Relaxed structures from a DFT study of these cases:
- N on Si's site with added H near the interface of HfO2 on Si(001)
- N on Si's site near the interface of HfO2 on Si(001)

They can include metastable forms and reference structures, such as a clean host or a free molecule. Learned potentials proposed many of the starting structures, and made any amorphous part.

A periodic cell (H4Hf39NO90Si103, charge +1), relaxed in r2SCAN:
237
Lattice="10.8885 0 0 0 10.8885 0 -0.3885 -0.5417 31.6355" pbc="T T T"
O 1.334 9.349 0.166
O 1.193 4.147 0.294
Si 7.641 8.389 0.395
Si 0.164 10.48 0.395
Si 5.367 10.719 0.431
Si 2.412 3.077 0.549
Si 7.448 3.18 0.746
Si 5.832 4.974 0.727
Si 10.869 5.192 0.651
Si 2.396 8.22 0.695
Si 1.234 1.317 1.679
Si 9.33 9.485 1.703
Si 6.532 1.344 1.858
Si 9.302 4.034 1.931
Si 3.979 4.109 1.943
Si 6.692 6.799 1.902
Si 3.929 9.509 1.882
Si 1.136 6.752 1.976
Si 8.012 -0.011 3.119
Si 10.725 2.61 3.148
Si 2.549 0.021 3.18
Si 5.277 8.13 3.233
Si 10.627 8.158 3.214
Si 5.219 2.662 3.307
Si 2.583 5.449 3.281
Si 8.047 5.476 3.303
Si 9.351 1.315 4.547
Si 1.185 4.023 4.54
Si 1.159 9.531 4.532
Si 6.659 9.524 4.533
Si 3.864 1.316 4.647
Si 6.633 4.074 4.596
Si 3.906 6.815 4.633
Si 9.376 6.808 4.667
Si 5.28 -0.047 5.939
Si 10.695 -0.023 5.929
Si 8.015 2.699 5.93
Si 10.754 5.406 5.946
Si 2.514 8.176 5.94
Si 2.517 2.708 5.967
Si 5.259 5.425 5.965
Si 7.974 8.177 5.95
Si 1.15 1.341 7.306
Si 6.627 1.346 7.289
Si 3.888 4.07 7.328
Si 9.38 4.061 7.308
Si 1.196 6.782 7.326
Si 6.624 6.81 7.303
Si 3.901 9.495 7.312
Si 9.347 9.512 7.31
Si 2.531 -0.008 8.636
Si 8.004 5.451 8.624
Si 7.977 -0.014 8.66
Si 5.264 2.7 8.664
Si 10.745 2.729 8.706
Si 2.548 5.431 8.716
Si 5.226 8.103 8.693
Si 10.696 8.144 8.67
Si 9.361 1.329 10.009
Si 3.86 1.355 10.014
Si 6.622 4.121 9.973
Si 9.35 6.768 10.034
Si 1.196 9.51 9.999
Si 6.623 9.481 10.006
Si 1.232 4.063 10.125
Si 3.913 6.736 10.124
Si 5.156 -0.069 11.336
Si 8.042 2.841 11.304
Si 10.74 0 11.361
Si 10.713 5.437 11.432
Si 7.936 8.1 11.38
Si 2.529 8.166 11.393
Si 2.623 2.697 11.52
Si 5.288 5.335 11.491
Si 6.781 1.229 12.317
Si 9.364 9.475 12.604
Si 1.158 1.361 12.793
Si 9.337 4.109 12.823
Si 1.22 6.789 12.765
Si 6.585 6.769 12.815
Si 3.839 9.511 12.815
Si 4.056 3.941 13.021
Si 7.986 0.05 13.825
Si 10.668 8.155 14.033
Si 2.636 5.442 14.137
Si 2.581 0.117 14.18
Si -0.151 2.775 14.177
Si 7.854 5.343 14.205
Si 5.166 8.108 14.163
N 4.948 3.049 14.341
Si 6.582 9.676 15.139
Si 9.191 1.394 15.296
Si 4.062 1.739 15.329
Si 6.212 3.91 15.39
Si 1.232 4.18 15.54
Si 9.325 6.78 15.47
Si 1.121 9.531 15.452
Si 3.858 6.785 15.698
Si 7.996 8.431 16.441
Si 10.268 -0.226 16.553
Si 5.422 0.215 16.596
Si 7.506 2.363 16.638
Si 0.254 5.945 16.748
Si 1.91 7.7 16.694
Si 2.842 3.049 16.878
Si 5.073 5.218 17.117
O 9.126 9.529 17.169
O 6.594 1.151 17.32
O 6.791 7.827 17.308
O 3.917 4.097 17.645
H 8.114 3.185 17.722
O 4.558 10.269 17.692
O 10.536 0.458 18.016
H 2.081 8.088 18.11
O 2.307 2.232 18.174
O -0.004 5.446 18.257
O 5.795 5.722 18.5
Hf 5.995 7.945 19.152
Hf 9.233 10.213 19.308
Hf 0.989 1.395 19.444
O 7.781 8.895 19.412
O 3.918 7.89 19.526
O 1.641 10.291 19.495
Hf 3.66 10.032 19.574
O 10.563 2.831 19.759
O 8.576 6.122 19.836
O 8.084 0.875 19.864
O 4.3 1.082 19.979
O 5.989 2.997 20.014
Hf 10.119 4.841 19.985
Hf 3.957 3.179 20.217
O 10.155 8.722 20.279
O 5.533 9.732 20.391
O 2.49 4.561 20.481
Hf 6.856 4.92 20.458
Hf 6.237 0.895 20.738
O 8.515 3.751 20.677
O 10.486 0.362 20.774
O 6.554 7.083 20.816
O 2.081 1.991 21.041
O 4.831 5.054 21.041
Hf 3.327 6.612 21.119
Hf 8.448 7.837 21.193
Hf 9.213 1.979 21.385
Hf 0.88 9.563 21.444
O 0.365 5.262 21.548
O 1.531 7.626 21.568
O 2.948 10.068 21.558
O 7.615 9.847 21.869
O 7.305 1.908 22.176
O 4.069 2.864 22.24
Hf 1.674 3.795 22.286
O 4.419 7.699 22.277
O 9.153 6.301 22.412
O -0.213 2.808 22.548
O 6.913 4.896 22.506
O 5.253 0.391 22.587
Hf 3.214 0.829 22.694
O 10.164 8.7 22.807
Hf 5.723 9.088 22.765
O 3.057 5.444 22.92
Hf 0.176 6.746 23.001
O 1.078 -0.283 23.248
Hf 5.025 4.515 23.223
O 7.448 7.946 23.272
O 9.236 0.754 23.377
O 2.057 2.222 23.655
Hf 8.633 9.743 23.713
Hf 7.851 5.984 24.018
Hf 0.23 1.46 24.076
Hf 6.802 1.48 24.097
O 0.888 5.023 24.058
O 1.646 7.716 24.333
O 5.983 3.232 24.422
O 6.693 10.351 24.421
O 3.33 -0.292 24.451
O 5.741 5.983 24.505
O 5.011 8.567 24.73
O 9.953 6.639 24.834
Hf 2.637 5.987 24.945
O 3.671 4.229 25.074
O 8.568 4.399 25.21
Hf 1.677 9.565 25.248
O 0.273 2.843 25.529
O 5.138 1.31 25.574
O 8.882 9.596 25.695
O 0.754 0.387 25.784
O 8.017 1.506 25.752
Hf 10.538 4.785 25.764
O 7.674 7.006 25.855
Hf 4.801 10.254 25.878
Hf 5.703 7.236 26.102
Hf 4.41 2.985 26.382
O 1.432 5.648 26.542
O 3.682 6.827 26.483
Hf 9.434 7.753 26.57
O 0.37 8.697 26.725
O 3.075 9.479 26.77
Hf 7.821 3.28 26.85
O 5.957 4.179 26.896
O 6.246 9.179 27.037
Hf 8.035 -0.149 27.305
O 2.539 2.681 27.332
Hf 0.508 1.814 27.353
O 9.801 3.369 27.354
O 9.92 5.975 27.51
O 4.52 0.309 27.928
O 9.845 0.481 27.852
O 7.119 1.685 28.005
Hf 2.352 6.654 28.114
O 6.138 6.718 28.118
O 8.919 8.885 28.21
O 1.457 0.209 28.546
O 7.846 4.308 28.743
O 3.699 5.279 28.672
Hf -0.048 9.71 28.686
O 4.756 2.938 28.773
Hf 3.145 9.919 28.791
Hf 5.875 4.873 28.886
Hf 10.119 4.61 29.02
O 1.665 8.451 28.994
O 0.56 2.961 29.087
Hf 2.537 3.607 29.149
O 6.961 -0.458 29.181
O 1.226 5.353 29.184
Hf 6.386 8.468 29.174
Hf 5.657 1.151 29.266
O 4.407 8.444 29.252
O 7.497 7.36 30.508
O 10.221 10.236 30.512
O 4.45 -0.023 30.65
O 2.792 2.44 30.757
O 5.369 4.859 30.805
H 7.274 2.29 30.906
O 9.784 5.115 30.912
H 2.663 6.992 31.182
O 6.1 9.03 31.602

A periodic cell (H4Hf39NO90Si103, net moment 1 μB), relaxed in r2SCAN:
237
Lattice="10.8885 0 0 0 10.8885 0 -0.3885 -0.5417 31.6355" pbc="T T T"
O 1.33 9.339 0.166
O 1.194 4.145 0.291
Si 7.64 8.387 0.396
Si 0.165 10.475 0.402
Si 5.367 10.719 0.436
Si 2.411 3.074 0.556
Si 5.833 4.972 0.727
Si 10.869 5.188 0.656
Si 2.393 8.215 0.707
Si 7.444 3.173 0.757
Si 1.235 1.311 1.689
Si 9.329 9.48 1.711
Si 6.53 1.338 1.873
Si 9.303 4.029 1.939
Si 3.979 4.106 1.947
Si 6.692 6.795 1.906
Si 3.929 9.506 1.89
Si 1.135 6.745 1.988
Si 8.011 -0.021 3.136
Si 2.548 0.014 3.195
Si 10.724 2.602 3.161
Si 5.279 8.124 3.244
Si 10.625 8.152 3.228
Si 5.214 2.66 3.321
Si 2.583 5.439 3.295
Si 8.046 5.472 3.313
Si 9.352 1.307 4.567
Si 1.186 4.011 4.556
Si 6.63 4.069 4.612
Si 3.909 6.806 4.647
Si 1.155 9.524 4.552
Si 6.659 9.512 4.553
Si 3.861 1.31 4.662
Si 9.374 6.802 4.684
Si 8.01 2.691 5.947
Si 5.281 -0.052 5.955
Si 10.693 -0.033 5.957
Si 2.507 2.689 5.993
Si 5.264 5.424 5.991
Si 10.751 5.393 5.96
Si 2.518 8.166 5.954
Si 7.975 8.166 5.979
Si 1.139 1.332 7.348
Si 6.63 1.331 7.316
Si 9.377 4.049 7.325
Si 3.892 4.052 7.343
Si 1.197 6.769 7.337
Si 6.623 6.806 7.344
Si 3.905 9.487 7.328
Si 9.339 9.508 7.346
Si 2.538 -0.028 8.661
Si 7.973 -0.021 8.708
Si 5.264 2.684 8.69
Si 10.702 2.699 8.745
Si 2.55 5.413 8.722
Si 8.008 5.429 8.655
Si 5.245 8.131 8.732
Si 10.7 8.128 8.685
Si 3.876 1.317 10.046
Si 6.646 4.082 10.01
Si 1.192 9.493 10.021
Si 9.298 1.35 10.094
Si 1.216 4.046 10.118
Si 3.918 6.732 10.113
Si 9.35 6.763 10.058
Si 6.593 9.531 10.091
Si 10.729 -0.016 11.369
Si 7.919 2.743 11.444
Si 10.717 5.415 11.444
Si 2.539 8.137 11.401
Si 7.94 8.104 11.395
Si 5.215 0.021 11.469
Si 2.608 2.675 11.495
Si 5.293 5.329 11.467
Si 9.322 9.516 12.639
Si 1.173 1.326 12.798
Si 6.388 1.579 12.838
Si 9.332 4.066 12.804
Si 1.25 6.745 12.776
Si 6.604 6.737 12.814
Si 3.862 9.486 12.801
Si 4.097 3.874 12.943
Si 7.9 0.12 13.813
Si 10.677 8.144 13.992
N 5.216 2.727 14.086
Si 2.709 5.345 14.135
Si 2.586 0.041 14.178
Si -0.151 2.733 14.167
Si 7.9 5.317 14.199
Si 5.196 8.082 14.159
Si 6.669 9.6 15.143
Si 9.217 1.33 15.302
Si 4.141 1.539 15.32
Si 6.309 3.832 15.354
Si 9.404 6.728 15.434
Si 1.145 9.465 15.443
Si 1.282 4.096 15.515
Si 3.904 6.72 15.671
Si 8.09 8.352 16.427
Si 10.314 -0.279 16.542
Si 5.535 0.063 16.656
Si 7.566 2.309 16.66
Si 0.316 5.877 16.706
Si 1.958 7.633 16.661
Si 2.916 2.961 16.803
Si 5.083 5.13 17.072
O 9.182 9.476 17.183
O 6.645 1.097 17.343
O 6.924 7.704 17.32
O 3.947 4.005 17.643
H 8.136 3.127 17.767
O 4.839 10.032 17.834
O 10.565 0.431 18.007
O 2.335 2.118 18.075
H 2.123 8.022 18.08
O 0.016 5.425 18.228
O 5.81 5.646 18.448
Hf 5.98 8.01 19.05
Hf 9.243 10.226 19.291
Hf 1.012 1.39 19.404
O 7.734 8.974 19.397
O 3.919 7.89 19.534
O 1.666 10.28 19.512
Hf 3.677 10.027 19.63
O 10.602 2.839 19.745
O 8.609 6.146 19.832
O 8.107 0.899 19.854
O 4.334 1.077 19.935
O 6.004 2.995 20.019
Hf 10.145 4.853 19.956
Hf 3.975 3.184 20.192
O 10.127 8.735 20.294
Hf 6.856 4.938 20.394
O 2.499 4.564 20.454
O 5.506 9.723 20.525
O 8.529 3.768 20.628
Hf 6.267 0.897 20.739
O 6.535 7.096 20.702
O 10.506 0.376 20.758
O 2.109 1.993 21.008
O 4.838 5.058 21.01
Hf 3.348 6.62 21.107
Hf 8.406 7.835 21.15
Hf 9.234 2.004 21.353
O 0.373 5.279 21.534
Hf 0.879 9.582 21.451
O 1.542 7.646 21.561
O 2.965 10.078 21.59
O 7.618 9.9 21.869
O 7.336 1.931 22.158
O 4.067 2.888 22.223
Hf 1.687 3.808 22.259
O 4.447 7.677 22.284
O 9.164 6.348 22.404
O -0.202 2.823 22.533
O 6.922 4.953 22.459
O 5.265 0.458 22.604
Hf 3.221 0.864 22.702
Hf 5.711 9.124 22.735
O 10.2 8.738 22.838
O 3.064 5.441 22.909
Hf 0.186 6.768 22.989
O 1.096 -0.248 23.241
Hf 5.049 4.533 23.196
O 7.428 7.961 23.216
O 9.242 0.765 23.382
O 2.059 2.252 23.645
Hf 8.635 9.753 23.696
O 0.891 5.041 24.047
Hf 7.856 6.007 23.997
Hf 0.231 1.479 24.068
Hf 6.814 1.495 24.072
O 1.666 7.728 24.33
O 6.032 3.257 24.367
O 6.684 10.361 24.419
O 3.335 -0.256 24.456
O 5.747 5.993 24.497
O 4.994 8.586 24.73
O 9.961 6.656 24.826
Hf 2.646 5.986 24.934
O 3.689 4.231 25.077
O 8.568 4.422 25.2
Hf 1.686 9.58 25.243
O 0.274 2.86 25.524
O 5.145 1.35 25.568
O 8.016 1.516 25.749
O 8.879 9.616 25.686
O 0.758 0.405 25.778
Hf 10.539 4.804 25.755
O 7.675 7.047 25.822
Hf 4.816 10.28 25.866
Hf 5.7 7.257 26.085
Hf 4.392 2.991 26.408
O 1.436 5.656 26.534
O 3.685 6.829 26.478
Hf 9.437 7.773 26.555
O 0.373 8.715 26.712
Hf 7.817 3.289 26.835
O 3.084 9.493 26.761
O 5.954 4.18 26.89
O 6.249 9.197 27.033
Hf 8.034 -0.137 27.298
Hf 0.501 1.826 27.348
O 2.526 2.693 27.344
O 9.797 3.382 27.344
O 9.917 5.993 27.5
O 4.523 0.328 27.923
O 9.846 0.492 27.851
O 7.123 1.698 28.008
Hf 2.354 6.661 28.106
O 6.142 6.729 28.105
O 8.923 8.896 28.203
O 1.458 0.219 28.541
O 7.846 4.323 28.732
O 3.696 5.284 28.674
Hf -0.047 9.72 28.687
O 4.753 2.947 28.771
Hf 3.149 9.93 28.78
Hf 5.875 4.884 28.88
Hf 10.107 4.624 29.014
O 1.667 8.46 28.982
O 0.547 2.972 29.087
O 6.962 -0.45 29.177
Hf 2.521 3.618 29.162
O 1.22 5.364 29.175
O 4.408 8.452 29.241
Hf 6.388 8.475 29.173
Hf 5.662 1.161 29.271
O 7.495 7.363 30.504
O 10.229 10.235 30.514
O 4.457 -0.019 30.649
O 2.784 2.44 30.757
O 5.382 4.856 30.801
H 7.263 2.28 30.913
O 9.788 5.111 30.911
H 2.658 6.988 31.19
O 6.098 9.03 31.596

A periodic cell (H4Hf39NO90Si103, charge +1), relaxed in r2SCAN:
237
Lattice="10.8885 0 0 0 10.8885 0 -0.3885 -0.5417 31.6355" pbc="T T T"
O 1.275 9.293 0.167
O 1.16 4.102 0.281
Si 7.607 8.349 0.391
Si 0.134 10.453 0.405
Si 5.325 10.677 0.422
Si 2.389 3.044 0.537
Si 7.406 3.141 0.749
Si 5.797 4.94 0.73
Si 10.848 5.156 0.654
Si 2.351 8.177 0.695
Si 1.212 1.281 1.679
Si 9.29 9.451 1.697
Si 6.488 1.299 1.852
Si 9.27 3.995 1.921
Si 3.942 4.071 1.941
Si 6.659 6.761 1.903
Si 3.888 9.467 1.875
Si 1.106 6.707 1.987
Si 10.688 2.566 3.141
Si 7.965 10.831 3.117
Si 2.511 -0.024 3.18
Si 5.237 8.087 3.229
Si 10.584 8.115 3.209
Si 5.169 2.614 3.302
Si 2.548 5.398 3.287
Si 8.011 5.431 3.301
Si 9.309 1.271 4.54
Si 1.144 3.972 4.54
Si 1.113 9.486 4.528
Si 6.615 9.476 4.535
Si 6.586 4.024 4.585
Si 3.871 6.766 4.631
Si 3.818 1.267 4.65
Si 9.336 6.767 4.666
Si 5.234 -0.098 5.939
Si 10.643 -0.075 5.926
Si 7.961 2.649 5.919
Si 10.711 5.355 5.938
Si 2.472 8.123 5.926
Si 2.459 2.646 5.975
Si 5.223 5.375 5.964
Si 7.931 8.128 5.957
Si 1.077 1.289 7.318
Si 6.584 1.286 7.289
Si 3.848 4.008 7.317
Si 9.322 4.016 7.289
Si 1.156 6.731 7.314
Si 6.582 6.756 7.31
Si 3.855 9.433 7.303
Si 9.296 9.47 7.321
Si 2.474 -0.081 8.616
Si 7.968 5.397 8.631
Si 7.922 -0.067 8.682
Si 5.222 2.64 8.658
Si 10.623 2.659 8.703
Si 2.504 5.369 8.693
Si 5.195 8.06 8.695
Si 10.654 8.088 8.66
Si 3.817 1.262 9.98
Si 6.607 4.044 9.973
Si 9.311 6.731 10.044
Si 6.551 9.449 10.04
Si 1.139 9.451 9.999
Si 9.223 1.323 10.071
Si 1.131 4.01 10.055
Si 3.88 6.669 10.096
Si 10.659 -0.038 11.324
Si 5.146 -0.08 11.371
Si 2.509 2.622 11.383
Si 7.842 2.716 11.444
Si 10.67 5.374 11.423
Si 2.498 8.084 11.362
Si 7.886 8.051 11.391
Si 5.259 5.253 11.454
Si 9.265 9.508 12.61
Si 1.126 1.282 12.74
Si 6.221 1.515 12.728
Si 1.235 6.691 12.744
Si 4.036 3.708 12.826
Si 9.292 4.029 12.803
Si 6.561 6.67 12.821
Si 3.811 9.432 12.764
N 4.963 2.396 13.72
Si 7.778 0.103 13.798
Si 10.709 8.19 13.963
Si 2.527 -0.001 14.123
Si -0.131 2.733 14.126
Si 2.714 5.267 14.094
Si 5.163 8.044 14.127
Si 8.031 5.428 14.219
Si 4.082 1.543 15.099
Si 9.284 1.259 15.209
Si 6.62 9.544 15.159
Si 9.478 6.838 15.411
Si 1.166 9.45 15.434
Si 1.271 4.093 15.519
Si 3.912 6.667 15.63
Si 7.094 4.471 16.211
Si 7.568 2.206 16.404
Si 5.395 0.098 16.508
Si 8.061 8.343 16.474
Si 1.993 7.61 16.643
Si 10.327 10.566 16.555
Si 2.957 2.961 16.738
Si 0.324 5.892 16.704
O 6.56 1.175 17.127
H 8.143 4.829 17.229
Si 5.098 5.259 17.226
O 9.155 9.492 17.191
O 6.905 7.687 17.375
O 4.039 3.987 17.533
O 4.618 10.233 17.713
O 10.569 0.446 17.98
O 2.368 2.091 17.985
H 2.203 8 18.054
O -0.003 5.46 18.222
O 5.6 5.819 18.677
Hf 6.013 7.972 19.184
Hf 9.267 10.241 19.302
Hf 1.051 1.435 19.377
O 7.797 8.942 19.426
O 1.68 10.324 19.487
O 3.929 7.956 19.569
Hf 3.694 10.076 19.591
O 10.616 2.868 19.702
O 8.107 0.913 19.829
O 8.593 6.158 19.855
O 4.388 1.121 19.973
O 6.06 3.066 20.02
Hf 10.149 4.877 19.965
Hf 4.05 3.215 20.283
O 10.186 8.756 20.28
O 5.56 9.753 20.435
O 2.572 4.607 20.463
Hf 6.899 4.959 20.536
O 10.529 0.407 20.736
O 8.568 3.779 20.675
Hf 6.292 0.877 20.771
O 6.582 7.139 20.861
O 2.141 2.049 20.98
Hf 3.363 6.647 21.14
O 4.887 5.078 21.153
Hf 8.484 7.885 21.208
Hf 9.257 2.006 21.371
Hf 0.912 9.607 21.44
O 0.408 5.302 21.52
O 1.568 7.668 21.578
O 2.978 10.115 21.56
O 7.648 9.905 21.877
O 7.353 1.925 22.185
O 4.127 2.868 22.275
Hf 1.702 3.832 22.26
O 4.438 7.731 22.314
O 9.19 6.34 22.417
O -0.176 2.841 22.52
O 5.284 0.408 22.616
O 6.977 4.898 22.559
Hf 3.242 0.848 22.725
O 10.199 8.741 22.808
Hf 5.757 9.108 22.788
O 3.068 5.462 22.935
Hf 0.21 6.78 23.002
O 1.118 -0.229 23.231
Hf 5.057 4.546 23.274
O 7.495 7.99 23.282
O 9.287 0.784 23.373
O 2.08 2.271 23.631
Hf 8.67 9.782 23.732
Hf 7.901 6.025 24.043
Hf 0.261 1.5 24.072
Hf 6.827 1.505 24.11
O 0.899 5.054 24.055
O 1.669 7.745 24.341
O 6.734 10.377 24.437
O 3.349 -0.259 24.469
O 6.021 3.255 24.461
O 5.784 6.022 24.516
O 5.041 8.603 24.747
O 9.98 6.674 24.841
Hf 2.651 6.013 24.961
O 3.708 4.264 25.093
O 8.596 4.433 25.229
Hf 1.694 9.588 25.271
O 0.307 2.876 25.53
O 5.159 1.332 25.591
O 8.912 9.623 25.709
O 0.767 0.417 25.774
O 8.047 1.527 25.758
Hf 10.568 4.814 25.776
O 7.703 7.045 25.871
Hf 4.815 10.279 25.905
Hf 5.729 7.265 26.12
Hf 4.44 3.008 26.405
O 3.707 6.859 26.485
O 1.459 5.68 26.559
Hf 9.465 7.777 26.588
O 0.395 8.728 26.73
O 3.085 9.509 26.781
Hf 7.848 3.295 26.859
O 5.988 4.2 26.916
O 6.26 9.195 27.058
Hf 8.056 -0.14 27.323
O 2.563 2.7 27.336
Hf 0.528 1.837 27.355
O 9.829 3.391 27.356
O 9.944 5.999 27.521
O 4.541 0.315 27.946
O 9.863 0.509 27.86
O 7.132 1.689 28.013
Hf 2.407 6.689 28.142
O 6.164 6.729 28.124
O 8.947 8.912 28.22
O 1.474 0.234 28.548
O 3.736 5.285 28.664
Hf -0.032 9.736 28.705
O 4.781 2.943 28.774
O 7.874 4.312 28.753
Hf 3.154 9.947 28.823
Hf 5.91 4.886 28.904
Hf 10.154 4.631 29.027
O 1.668 8.481 29.012
O 0.588 2.984 29.085
O 6.968 -0.458 29.204
Hf 2.564 3.622 29.156
O 1.264 5.377 29.192
O 4.367 8.395 29.202
Hf 6.357 8.472 29.195
Hf 5.682 1.159 29.286
O 7.466 7.327 30.5
O 10.22 10.251 30.521
O 4.415 -0.074 30.625
O 2.789 2.427 30.751
O 5.351 4.835 30.809
H 7.222 2.256 30.901
O 9.786 5.114 30.913
H 2.617 6.954 31.178
O 6.054 8.985 31.574

A periodic cell (H4Hf39NO90Si103, charge -1), relaxed in r2SCAN:
237
Lattice="10.8885 0 0 0 10.8885 0 -0.3885 -0.5417 31.6355" pbc="T T T"
O 1.297 9.295 0.157
O 1.169 4.107 0.275
Si 7.619 8.353 0.376
Si 0.146 10.444 0.397
Si 5.346 10.693 0.419
Si 2.391 3.039 0.533
Si 10.851 5.154 0.649
Si 7.424 3.14 0.742
Si 5.812 4.939 0.719
Si 2.372 8.178 0.688
Si 1.222 1.274 1.675
Si 9.307 9.44 1.69
Si 6.512 1.3 1.853
Si 9.284 3.99 1.925
Si 3.957 4.063 1.927
Si 6.677 6.76 1.892
Si 3.911 9.468 1.868
Si 1.123 6.704 1.975
Si 10.704 2.559 3.144
Si 7.988 10.822 3.113
Si 2.53 -0.028 3.177
Si 5.257 8.083 3.224
Si 10.604 8.108 3.204
Si 5.186 2.613 3.296
Si 2.564 5.391 3.276
Si 8.025 5.429 3.299
Si 9.329 1.255 4.54
Si 1.167 3.965 4.538
Si 1.134 9.478 4.525
Si 6.64 9.467 4.533
Si 3.842 1.264 4.647
Si 6.601 4.017 4.582
Si 3.89 6.756 4.624
Si 9.359 6.759 4.664
Si 10.667 -0.086 5.929
Si 7.974 2.632 5.912
Si 10.733 5.346 5.938
Si 2.493 8.112 5.923
Si 5.261 10.785 5.935
Si 2.484 2.64 5.977
Si 5.24 5.366 5.965
Si 7.958 8.12 5.958
Si 1.106 1.278 7.317
Si 6.609 1.272 7.302
Si 3.87 4 7.327
Si 9.34 3.991 7.273
Si 1.18 6.721 7.317
Si 6.608 6.741 7.306
Si 3.884 9.425 7.292
Si 9.325 9.456 7.33
Si 2.504 -0.097 8.612
Si 7.993 5.367 8.618
Si 7.957 -0.082 8.697
Si 5.241 2.626 8.672
Si 10.643 2.644 8.694
Si 2.525 5.363 8.706
Si 5.224 8.053 8.683
Si 10.683 8.073 8.674
Si 3.829 1.245 9.992
Si 6.64 4.026 9.982
Si 9.333 6.69 10.032
Si 1.18 9.44 10.008
Si 6.58 9.423 10.041
Si 9.277 1.303 10.086
Si 1.136 3.997 10.053
Si 3.914 6.674 10.095
Si 5.185 -0.092 11.366
Si 10.718 -0.06 11.352
Si 2.493 2.605 11.381
Si 7.894 2.696 11.446
Si 5.281 5.251 11.445
Si 10.688 5.357 11.441
Si 7.92 8 11.373
Si 2.546 8.087 11.384
Si 9.296 9.453 12.575
Si 6.272 1.495 12.714
Si 1.277 6.675 12.75
Si 1.174 1.26 12.806
Si 4.047 3.687 12.778
Si 9.321 4.012 12.84
Si 6.599 6.637 12.836
Si 3.854 9.449 12.794
N 4.99 2.402 13.61
Si 7.84 0.039 13.761
Si -0.133 8.185 13.947
Si 2.742 5.224 14.088
Si 5.21 8.035 14.129
Si 2.69 0.084 14.208
Si -0.169 2.662 14.19
Si 8.019 5.367 14.281
Si 4.467 1.592 15.239
Si 6.657 9.541 15.166
Si 9.075 1.303 15.251
Si 9.528 6.804 15.388
Si 1.186 9.521 15.408
Si 1.334 4.019 15.533
Si 3.932 6.659 15.609
Si 6.942 1.996 16.109
Si 7.116 4.345 16.284
Si 8.133 8.332 16.443
Si 10.289 -0.237 16.506
Si 2.005 7.637 16.595
Si 5.455 -0.067 16.737
Si 0.385 5.868 16.676
Si 3.102 2.947 16.778
Si 5.165 5.285 17.217
O 9.2 9.496 17.189
H 8.172 4.699 17.297
O 6.581 0.997 17.437
O 7.026 7.65 17.388
O 4.075 4.047 17.64
O 10.583 0.49 17.965
H 2.247 7.993 18.012
O 4.94 9.813 17.967
O 2.466 2.154 18.081
O 0.03 5.495 18.213
O 5.628 5.9 18.672
Hf 5.975 8.061 19.062
Hf 9.246 10.289 19.258
Hf 1.042 1.451 19.354
O 7.728 9.053 19.42
O 1.678 10.342 19.506
O 3.887 7.952 19.628
O 10.63 2.907 19.726
Hf 3.675 10.051 19.682
O 8.122 0.955 19.867
O 4.374 1.11 19.942
Hf 10.136 4.922 19.925
O 8.593 6.226 19.856
O 6.014 3.098 20.025
Hf 4 3.224 20.182
O 10.138 8.808 20.266
O 2.524 4.609 20.449
Hf 6.853 5.032 20.469
O 8.533 3.832 20.61
O 5.491 9.769 20.621
O 10.524 0.446 20.732
Hf 6.288 0.914 20.75
O 6.54 7.221 20.809
O 2.121 2.035 20.989
O 4.842 5.113 21.103
Hf 3.339 6.659 21.134
Hf 8.425 7.921 21.168
Hf 9.238 2.069 21.325
Hf 0.857 9.638 21.445
O 0.37 5.321 21.512
O 1.52 7.698 21.577
O 2.939 10.132 21.618
O 7.623 9.959 21.895
O 7.342 1.986 22.153
O 4.073 2.918 22.225
Hf 1.68 3.84 22.23
O 9.153 6.387 22.413
O 4.405 7.711 22.351
O -0.201 2.862 22.527
O 6.934 4.973 22.506
O 5.276 0.515 22.638
Hf 3.238 0.918 22.707
Hf 5.719 9.129 22.734
O 10.163 8.77 22.807
O 3.032 5.455 22.93
Hf 0.172 6.803 22.982
Hf 5.034 4.562 23.223
O 1.052 -0.233 23.265
O 7.443 8.017 23.268
O 9.228 0.82 23.401
O 2.052 2.29 23.635
Hf 8.631 9.803 23.718
O 0.861 5.078 24.047
Hf 7.855 6.057 24.014
Hf 0.223 1.518 24.062
Hf 6.81 1.528 24.059
O 1.643 7.76 24.342
O 6.034 3.286 24.39
O 6.679 10.4 24.444
O 3.318 -0.212 24.462
O 5.74 6.033 24.509
O 4.984 8.624 24.748
O 9.944 6.698 24.834
Hf 2.62 6.016 24.936
O 3.683 4.267 25.09
O 8.558 4.458 25.211
Hf 1.673 9.62 25.238
O 0.265 2.894 25.525
O 5.129 1.386 25.575
O 8.872 9.646 25.706
O 0.743 0.442 25.783
O 8.001 1.54 25.764
Hf 10.526 4.835 25.755
O 7.66 7.071 25.856
Hf 4.808 10.316 25.866
Hf 5.68 7.29 26.093
Hf 4.38 3.019 26.417
O 1.422 5.678 26.543
O 3.666 6.858 26.482
Hf 9.423 7.8 26.566
O 0.358 8.751 26.718
Hf 7.802 3.311 26.827
O 3.072 9.526 26.76
O 5.943 4.207 26.9
O 6.237 9.227 27.05
Hf 8.016 -0.111 27.307
Hf 0.483 1.853 27.345
O 2.509 2.719 27.344
O 9.781 3.404 27.345
O 9.908 6.02 27.508
O 4.512 0.353 27.928
O 9.83 0.52 27.86
O 7.106 1.723 28.021
Hf 2.346 6.684 28.113
O 6.118 6.75 28.11
O 8.908 8.922 28.214
O 1.446 0.244 28.542
O 7.837 4.346 28.735
O 3.684 5.303 28.677
Hf -0.057 9.744 28.679
O 4.737 2.967 28.768
Hf 3.135 9.954 28.776
Hf 5.868 4.906 28.882
Hf 10.093 4.643 29.011
O 1.654 8.483 28.984
O 0.533 2.996 29.086
O 6.946 -0.427 29.194
Hf 2.508 3.636 29.16
O 1.209 5.385 29.183
O 4.383 8.461 29.229
Hf 6.366 8.496 29.174
Hf 5.648 1.183 29.279
O 7.472 7.339 30.481
O 10.219 10.233 30.515
O 4.434 -0.028 30.643
O 2.767 2.423 30.734
O 5.357 4.841 30.799
H 7.242 2.256 30.896
O 9.768 5.101 30.914
H 2.635 6.958 31.167
O 6.077 9.001 31.571
